Calculated properties

HSE06 hybrid DFT run on MgO in Fm-3m, Ga on Mg's site next to N on O's site (remark: shallow levels aren't counted) finished: lowest stable charge state = -2 e
HSE06 hybrid DFT run on ZrSiO4 in I4_1/amd, No. 141, F-Y pair (FO–YZr) (remark: the host may rearrange around F_O–Y_Zr(-2); shallow levels aren't counted) finished: lowest stable charge state = -2 e
HSE06 hybrid DFT run on monoclinic HfO2, C-H pair (C(O)–H(i)) (remark: shallow levels aren't counted) finished: lowest stable charge state = -3 e
HSE06 hybrid DFT run on alpha-Al2O3, Ge-Hf pair (GeAl–HfAl) (remark: some electrons of Ge_Al–Hf_Al(-4) may be the host's own; Ge_Al–Hf_Al(-4) may not be converged; the host may rearrange around Ge_Al–Hf_Al(-4); shallow levels aren't counted) finished: lowest stable charge state = -4 e